{"formula": "monoclinic HfZr5C3O2", "sg": "Cm", "xc": "DFT (PBEsol)", "calculated band gap [eV]": 0.00}
{"formula": "Mg2ScPd2", "sg": "P-3m1", "case": "(11-20) surface, 9.0 Å film", "xc": "hybrid DFT (HSE06)", "calculated band gap [eV]": 0.00}
{"formula": "calcite-type ScBO3", "sg": "R-3c", "xc": "SCAN+rVV10", "calculated band gap [eV]": 4.87}
{"formula": "orthorhombic Ni2AgSn", "sg": "Ama2", "case": "(100) surface, 6.6 Å film", "xc": "hybrid DFT (HSE06)", "calculated band gap [eV]": 0.00}
{"formula": "monoclinic ordered GeS0.5Te0.5", "sg": "P21/m", "case": "(110) surface, 13.1 Å film", "xc": "HSEsol+SOC", "calculated band gap [eV]": 1.13}
{"formula": "BiSeBr", "sg": "P63mc", "case": "sheet, 3 layers", "xc": "MS2", "calculated band gap [eV]": 1.09, "observed": "bulk BiSeBr (Pnma): optical gap 1.54 eV (light polarised E perpendicular to c)"}
{"formula": "Rh3Pt7", "sg": "C2/m", "case": "(100) surface, 20.6 Å film", "xc": "HISS", "calculated band gap [eV]": 0.00}
{"formula": "orthorhombic MgGe2SnSe4", "sg": "Cmmm", "xc": "hybrid DFT (HSE06)", "calculated band gap [eV]": 0.44}
{"formula": "monoclinic Sn4GeSSe9", "sg": "Cm", "case": "freestanding sheet, 1 layer", "xc": "r2SCAN+D3(BJ)", "calculated band gap [eV]": 0.79}
{"formula": "monoclinic Au2Ag3Zn6", "sg": "C2/m", "xc": "DFT (PBEsol)", "calculated band gap [eV]": 0.00}
{"formula": "Ca3Mg4La", "sg": "P4/mmm", "xc": "OFR2", "calculated band gap [eV]": 0.00}
{"formula": "FePd5", "case": "(010)-oriented slab, about 11 Å thick", "xc": "HSE03", "calculated band gap [eV]": 0.00}
{"formula": "trigonal Ba3As2S8", "sg": "P-3m1", "xc": "SG4", "calculated band gap [eV]": 1.20}
{"formula": "hexagonal Ti4InSnC2", "sg": "P-6m2", "case": "(11-20) surface, 4.7 Å film", "xc": "DFT (r2SCAN)", "calculated band gap [eV]": 0.00}
{"formula": "monoclinic Ba2Ca3Ag2", "sg": "C2/m", "xc": "DFT (r2SCAN)", "calculated band gap [eV]": 0.00}
{"formula": "Cs5CuSb2", "sg": "R-3m", "case": "(11-20) surface, 9.5 Å film", "xc": "HSE03", "calculated band gap [eV]": 0.34}
{"formula": "half-Heusler VRuSb", "case": "(110) surface, 8.4 Å film", "xc": "GW (G0W0@r2SCAN)", "calculated band gap [eV]": 0.33}
{"formula": "2H-YCuO2", "sg": "P63/mmc", "xc": "DFT-LDA", "calculated band gap [eV]": 2.68, "observed": "YCuO2 (phase not stated): optical gap 3.5 eV"}
{"formula": "In2Ga2SSe3", "sg": "Pm", "case": "sheet, 2 layers", "xc": "DFT-LDA", "calculated band gap [eV]": 1.11}
{"formula": "rhombohedral RbLi2InCl6", "sg": "R-3", "case": "(11-20) surface, 9.6 Å film", "xc": "DFT (PBEsol)", "calculated band gap [eV]": 3.29}
{"formula": "orthorhombic ordered Ge0.25Si0.75", "sg": "Pmmn", "case": "(001) surface, 21.9 Å film, hydrogen-capped", "xc": "HSE12", "calculated band gap [eV]": 1.62}
{"formula": "TiRh8", "case": "(110) film, about 11 Å thick ({100} on the underlying cubic axes)", "xc": "hybrid DFT (HSE06)", "calculated band gap [eV]": 0.00}
{"formula": "trigonal HfSnPtS6", "sg": "P312", "case": "freestanding sheet, 2 layers", "xc": "hybrid DFT (HSE06)", "calculated band gap [eV]": 2.38}
{"formula": "tetragonal Na3GaI4", "sg": "I4/mmm", "case": "(100) surface, 6.4 Å film", "xc": "HSE12", "calculated band gap [eV]": 3.77}
{"formula": "tetragonal LaCu2", "sg": "I41/amd", "case": "(100) surface, 11.9 Å film", "xc": "SG4", "calculated band gap [eV]": 0.00}
{"formula": "tetragonal PtZn8", "sg": "I4/mmm", "xc": "hybrid DFT (HSE06)", "calculated band gap [eV]": 0.00}
{"formula": "rhombohedral Au2SnSb", "sg": "R3m", "xc": "hybrid DFT (HSE06)", "calculated band gap [eV]": 0.00}
{"formula": "La3NPBi", "sg": "P21/m", "case": "(010) surface, 6.5 Å film", "xc": "vdW-DF-cx", "calculated band gap [eV]": 0.18}
{"formula": "orthorhombic La2Fe4AsPN2", "sg": "Amm2", "xc": "hybrid DFT (HSE06)", "calculated band gap [eV]": 0.00}
{"formula": "orthorhombic Mo6Ag", "sg": "Fmmm", "xc": "hybrid DFT (HSE06)", "calculated band gap [eV]": 0.00}
{"formula": "Ti2MoMn3", "case": "(110)-oriented slab, about 8 Å thick, with Co for the outermost Mn", "xc": "DFT (r2SCAN)", "calculated band gap [eV]": 0.00}
{"formula": "CoNiB2", "sg": "Pmc21", "xc": "hybrid DFT (HSE06)", "calculated band gap [eV]": 0.00}